DFT results

Crystal & System & Functional & Remark & Ionization potential [eV] \\
\hline
BiScSe$_{2}$Te & 2D sheet, 2L, twist angle 0°, Te aligned over a subsurface Se atom & PBE+D3(BJ) & doubtful & 6.18 \\
CdCl$_{2}$ & 2D sheet, two monolayers stacked with a 180° twist, chlorine above chlorine & r2SCAN+D3(BJ) & - & 8.35 \\
GaS & sheet, two layers, parallel, S over S & r2SCAN+D3(BJ) & - & 6.37 \\
MoSe$_{2}$ & 2D sheet, parallel-stacked bilayer with Se in the hollow position & PBE+SOC & doubtful & 4.97 \\
SnS$_{2}$ & 2D sheet, two monolayers in the same orientation, sulfur above tin & PBE+D3(BJ) & - & 6.74 \\
WSSe & 2D sheet, two monolayers in the same orientation, selenium above tungsten & PBE+D3(BJ) & doubtful & 5.69 \\
WSTe & 2D sheet, two monolayers stacked with a 180° twist, sulfur above tungsten & HSE06@PBE & doubtful: the smearing may have much effect on the result & 3.37 \\
Al2SeS & sheet, two layers, parallel, Se over S & r2SCAN+D4 & - & 6.14 \\